Calculated properties

crystal & symmetry & theory & formation energy [eV atom⁻¹] \\
\hline
tetragonal CuAgHf2 & P4mm & PET-MAD-S 1.6 (machine-learned potential) & -0.11 \\